Computed values

We ran r²SCAN+rVV10 on C6H18Cl2N2O2 in P-1 and found that its formation energy is -0.43 eV per atom.

When Sn3Ti2Hf3 in P63/mcm is calculated with r2SCAN, the formation energy is -0.48 eV per atom.

When NiZnEu2O6 in P21/c is calculated with r²SCAN+U, the formation energy is -2.22 eV per atom.

When Ru2BaGe2 in Fddd is calculated with r2SCAN, the formation energy is -0.54 eV per atom.

When PdRh5Hf6 in Immm is calculated with r2SCAN, the formation energy is -0.83 eV per atom.

We ran r2SCAN on Ir4Rh4Co in I4/mmm and found that its formation energy is 0.00 eV per atom.

We ran r2SCAN on Zr2CoAs2 in P63/mmc and found that its formation energy is -1.02 eV per atom.

We ran r²SCAN+rVV10 on Bi2Mg2La in P-3m1 and found that its formation energy is -0.64 eV per atom.